We ran HSE06 ΔSCF on r2SCAN+rVV10 geometries on a C atom (in C4HF6; bonded to 2 C and F) of reacted hexafluorobutadiene (turned into C4HF6 (with H from the slab, on Hf and O)) on monoclinic HfO2(001) hydroxylated to 7.6 bridged OH groups/nm² (coverage 0.95 × 10¹⁴ cm⁻²) (remark: not checked against measurements; other products may be lower) and found that its core-level shift of C 1s relative to C bonded to 2 C and F in gaseous C4F6 is -0.98 eV.
We ran RPBE ΔSCF on r2SCAN+rVV10 geometries on a C atom (bonded to 3 H and C; one of 4 alike) of intact adsorbed Zr(NEtMe)4 on bare cubic TaN(100), distorted (coverage 0.65 per nm²) (remark: not checked against measurements; the thin slab distorts; the surface is metastable, as it has a lower form; the slab is probably too thin, so it may be 0.4 eV off; the hole is probably overscreened in this small cell; a charge-transfer final state, so the main line may lie higher) and found that its core-level C 1s binding-energy shift (relative to C bonded to 3 H and C in gaseous Zr(NEtMe)4, after adding the adsorbate-free surface's work function) is -0.60 eV.
When a C atom (in C6H15O6Si; bonded to 2 H, O and C; one of 2 alike) of the adsorbed product of the step O-Si(OEt)3* + O3 → O-Si(OEt)2(OCHMe-OOOH)* (earlier: Si(OEt)4 binds at O-H and loses OEt as EtOH) on SiO2(101) (α-cristobalite, single SiOH: 4.9 nm⁻²) (coverage 0.61 × 10¹⁴ cm⁻²) is calculated with HSE06 ΔSCF on r2SCAN+rVV10 geometries (remark: not checked against measurements; the product may have lower forms), the C 1s BE shift vs. the C bonded to C, O and 2 H in tetraethoxysilane vapour is 0.39 eV.
When a C atom (bonded to 4 C; one of 2 alike) of intact adsorbed 2,2,6,6-tetramethyl-3,5-heptanedione (enol) on a-Al2O3 (7.2 OH/nm²) (coverage 0.45 × 10¹⁴ cm⁻²) is calculated with PBEsol ΔSCF on r2SCAN+rVV10 geometries (remark: not checked against measurements; one small patch, and a learned potential made the glass; the surface is metastable, as it has a lower form), the core-level C 1s binding-energy shift (relative to C bonded to 4 C in gaseous Hthd, a mean over 2 such atoms) is -0.13 eV.
When a C atom (in C9H24N3Zr; bonded to 2 H, N and C; one of 3 alike) of the adsorbed product of the step N-H* + Zr(NEtMe)4 → N-Zr(NEtMe)3* + HNEtMe on Si3N4(0001) (β phase, NH2: 6.0 nm⁻², NH: 6.0 nm⁻²) (coverage 0.67 × 10¹⁴ cm⁻²) is calculated with PBEsol ΔSCF on r2SCAN+rVV10 geometries (remark: not checked against measurements; the product may have lower forms), the C 1s core-electron binding-energy shift referenced to the C with 2 H, N and C neighbours in gas-phase TEMAZr is -1.35 eV.
We ran HSE06 ΔSCF on a C atom (bonded to 4 Si at 1.85 to 1.94 Å; 3.1 Å from the defect's centre; 3.8 Å into the 4H-SiC from the interface) at a C vacancy (charge +2; 6.9 Å into the 4H-SiC from the interface) in a stack of SiO2 on 4H-SiC(11-20) (remark: atoms' shifts narrowly missed their lab check; one small model of the interface) and found that its ΔBE (C 1s, same atom, with defect minus without) is 0.94 eV.
When a C atom (in C4H13N2OZr; bonded to 3 H and N; one of 4 alike) of the adsorbed product of the step O-Zr(NMe2)3* + H2O → O-Zr(NMe2)2(OH)* + HNMe2 (earlier: Zr(NMe2)4 binds at O-H and loses NMe2 as HNMe2) on La2O3(0001) (hexagonal, hydroxylated, 10.0 OH/nm²) (coverage 0.83 × 10¹⁴ cm⁻²) is calculated with HSE06 ΔSCF on r2SCAN+rVV10 geometries (remark: not checked against measurements; one of several forms of this termination; the surface is metastable, as it has a lower form; the product may have lower forms; a little less sure, as it converged slowly), the carbon 1s core-level binding-energy shift relative to gas-phase TDMAZ C bonded to 3 H and N, averaged over 8 atoms is -1.74 eV.
When a C atom (bonded to 3 H and C; C-C 1.53 Å) of intact adsorbed AlEt3 on monoclinic ZrO2(-111) hydroxylated to 4.5 bridged OH groups/nm² (coverage 0.75 × 10¹⁴ cm⁻²) is calculated with HSE06 ΔSCF on r2SCAN+rVV10 geometries (remark: not checked against measurements; a bond of the surface opens), the shift in carbon 1s binding energy from that of carbon bonded to 3 H and one C in the gas-phase AlEt3 monomer is -1.06 eV.
When a C atom (bonded to 3 H and Si; one of 2 alike) of intact adsorbed SiMe2(NMe2)2 on hydroxylated anatase TiO2(001), with 4.7 terminal OH per nm² (coverage 0.78 per nm²) is calculated with HSE06 ΔSCF on r2SCAN+rVV10 geometries (remark: not checked against measurements; the real surface's full reconstruction is left out; at best metastable, as a reacted form is lower), the C 1s XPS chemical shift vs. C bonded to 3 H and one Si in gas-phase BDMADMS is -0.35 eV.
When a C atom (bonded to O and Co) of intact adsorbed CoCp(CO)2 on pristine NiSi(010) in the Pnma setting with b as the smallest lattice parameter (coverage 0.89 × 10¹⁴ cm⁻²) is calculated with RPBE ΔSCF on r2SCAN+rVV10 geometries (remark: not checked against measurements; the thin slab distorts; the surface is metastable, as it has a lower form; partly dissociated, with a bond stretched by over 18%), the C 1s binding energy plus the adsorbate-free surface's work function, minus the 1s binding energy of C bonded to O and Co in gas-phase CoCp(CO)2 is -2.30 eV.
We ran RPBE ΔSCF on r2SCAN+rVV10 geometries on a C atom (bonded to 2 H and 2 C; one of 2 alike) of intact adsorbed (benzene)(1,3-cyclohexadiene)ruthenium on bare W(110) (coverage 0.88 per nm²) (remark: not checked against measurements; partly dissociated, with a bond stretched by over 18%) and found that its core-level C 1s binding-energy shift (relative to C bonded to 2 H and 2 C in gaseous Ru(C6H6)(chd), after adding the adsorbate-free surface's work function) is 0.01 eV.
We ran PBEsol ΔSCF on r2SCAN+rVV10 geometries on a C atom (bonded to H, N and C; one of 2 alike) of intact adsorbed pyridine on bare InP(110) (coverage 0.68 per nm²) (remark: not checked against measurements; less sure, as electrons probably drifted into a level that the hole pulls down) and found that its C 1s binding energy shift with respect to C bonded to H, N and C in pyridine vapor is -0.35 eV.
When a C atom (bonded to 3 H and C; one of 2 alike) of intact adsorbed acetylacetone (enol) on bare 4H-SiC(11-20) (coverage 0.93 × 10¹⁴ cm⁻²) is calculated with r2SCAN ΔSCF on r2SCAN+rVV10 geometries (remark: not checked against measurements; at best metastable, as a reacted form is lower), the ΔBE(C 1s) relative to the C bonded to 3 H and C in gaseous acacH, average of 2 such atoms is -1.54 eV, the initial-state part of the C 1s shift (relative to C bonded to 3 H and C in gaseous Hacac, a mean over 2 such atoms) is 0.09 eV and the final-state (screening) part of the C 1s shift (relative to C bonded to 3 H and C in gaseous Hacac, a mean over 2 such atoms) is -1.63 eV.
We ran HSE06 ΔSCF on r2SCAN+rVV10 geometries on a C atom (bonded to 3 H and Si; one of 3 alike) of intact adsorbed SiMe3(NMe2) on hydroxylated wurtzite ZnO(0001) (5.6 bridging OH/nm²) (coverage 0.92 × 10¹⁴ cm⁻²) (remark: not checked against measurements; the slab has an unscreened polarization field; a bond of the surface opens) and found that its ΔE_B(C 1s) relative to C bound to one Si and 3 H in gaseous (CH3)3SiN(CH3)2 is -1.25 eV.
When a C atom (bonded to 3 H and N) of intact adsorbed HNEtMe on clean (111) surface of copper (coverage 1.14 × 10¹⁴ cm⁻²) is calculated with RPBE ΔSCF on r2SCAN+rVV10 geometries (remark: not checked against measurements), the core-level C 1s binding-energy shift (relative to C bonded to 3 H and N in gaseous HNEtMe, after adding the adsorbate-free surface's work function) is -0.84 eV.
We ran HSE06 ΔSCF on r2SCAN geometries on C on As's site next to interstitial H in zinc-blende AlAs (space group F-43m) (charge 0, atom: C with 1 H at 1.13 Å and 3 Al at 2.02 Å, part of the defect) (remark: such values missed their lab check; one k-point can split like atoms by about 0.3 eV) and found that its C 1s core-level binding energy shift relative to substitutional C on the As site in charge state -1 is 0.67 eV.
When a C atom (in C2H5Ga; bonded to 2 H, C and Ga) of reacted GaEt3 (split into C2H5Ga (on Ta), C2H5 (on Ta), C2H4 (on Ta) and H (on Ta)) on clean (110) surface of tantalum (coverage 0.81 × 10¹⁴ cm⁻²) is calculated with RPBE ΔSCF on r2SCAN+rVV10 geometries (remark: not checked against measurements; other products may be lower; a charge-transfer final state, so the main line may lie higher), the core-level C 1s binding-energy shift (relative to C bonded to 2 H, C and Ga in gaseous GaEt3, after adding the adsorbate-free surface's work function) is -0.86 eV.
When a C atom (in C4F3; bonded to F and 2 C) of reacted hexafluorobutadiene (split into 3 × F (on Al) and C4F3 (on Al and N)) on clean (10-10)-oriented AlN surface (coverage 1.08 × 10¹⁴ cm⁻²) is calculated with HSE06 ΔSCF on r2SCAN+rVV10 geometries (remark: not checked against measurements; other products may be lower), the core-level shift of C 1s relative to C bonded to 2 C and F in gaseous C4F6 is -3.10 eV.
We ran r2SCAN ΔSCF on r2SCAN+rVV10 geometries on a C atom (in C3H8AlO2; bonded to 3 H and C; one of 2 alike) of the adsorbed product of the step O-AlMe(OiPr)* + H2O → O-Al(OH)(OiPr)* + CH4 (earlier: AlMe2(OiPr) monomer binds at O-H and loses Me as CH4) on a-Ta2O5 (4.7 OH/nm²) (coverage 0.79 × 10¹⁴ cm⁻²) (remark: not checked against measurements; one small patch, and a learned potential made the glass; the surface is metastable, as it has a lower form; the product may have lower forms) and found that its C 1s core-level shift with respect to C bound to 3 H and one C in gas-phase dimethylaluminum isopropoxide (DMAI) is -1.12 eV, its initial-state part of the C 1s shift (relative to C bonded to 3 H and C in gaseous AlMe2(OiPr)) is -0.45 eV and its final-state (screening) contribution to the C 1s core-level binding-energy shift relative to C bonded to 3 H and C in gaseous AlMe2(OiPr) is -0.67 eV.
When a C atom (in C13H17HfO; bonded to 3 C and Hf; one of 2 alike) of reacted Hf(MeCp)2Me(OMe) (split into C13H17ClHfO (with Cl from the slab, with no bond to the surface) and CH3 (on Si)) on Si(100)-(2×1), with one Cl on each dimer atom (coverage 0.42 per nm²) is calculated with r2SCAN ΔSCF on r2SCAN+rVV10 geometries (remark: not checked against measurements; other products may be lower), the core-level C 1s binding-energy shift (relative to C bonded to 3 C and Hf in gaseous Hf(MeCp)2Me(OMe)) is -0.51 eV, the initial-state part of the C 1s shift (relative to C bonded to 3 C and Hf in gaseous Hf(MeCp)2Me(OMe)) is 0.32 eV and the final-state (screening) part of the C 1s shift (relative to C bonded to 3 C and Hf in gaseous Hf(MeCp)2Me(OMe)) is -0.83 eV.
When a C atom (bonded to H, 2 C and Pt) of intact adsorbed Pt(MeCp)Me3 on clean (10-10)-oriented GaN surface (coverage 1.01 × 10¹⁴ cm⁻²) is calculated with r2SCAN ΔSCF on r2SCAN+rVV10 geometries (remark: not checked against measurements; partly dissociated, with a bond stretched by over 18%; at best metastable, as a reacted form is lower), the core-level C 1s binding-energy shift (relative to C bonded to H, 2 C and Pt in gaseous Pt(MeCp)Me3, 1.43, 1.43 and 2.33 Å from its heavy neighbours) is -0.87 eV, the initial-state part of the C 1s shift (relative to C bonded to H, 2 C and Pt in gaseous Pt(MeCp)Me3, 1.43, 1.43 and 2.33 Å from its heavy neighbours) is 0.56 eV and the final-state (screening) part of the C 1s shift (relative to C bonded to H, 2 C and Pt in gaseous Pt(MeCp)Me3, 1.43, 1.43 and 2.33 Å from its heavy neighbours) is -1.43 eV.
When a C atom (bonded to 3 H and N; one of 8 alike) of intact adsorbed Hf(NMe2)4 on Ru(0001), with a full layer of H in fcc hollows (coverage 0.99 per nm²) is calculated with PBEsol ΔSCF on r2SCAN+rVV10 geometries (remark: not checked against measurements; partly dissociated, with a bond stretched by over 18%; a bond of the surface opens), the core-level C 1s binding-energy shift (relative to C bonded to 3 H and N in gaseous Hf(NMe2)4, a mean over 8 such atoms, after adding the adsorbate-free surface's work function) is -0.60 eV.
We ran RPBE ΔSCF on r2SCAN+rVV10 geometries on a C atom (in a molecule with no bond to the surface; bonded to H, N and 2 C; one of 2 alike) of intact adsorbed SiH3(NiPr2) on clean (111) surface of iridium (coverage 0.98 × 10¹⁴ cm⁻²) (remark: not checked against measurements; at best metastable, as a reacted form is lower) and found that its core-level C 1s binding-energy shift (relative to C bonded to H, N and 2 C in gaseous SiH3(NiPr2), after adding the adsorbate-free surface's work function) is -1.27 eV.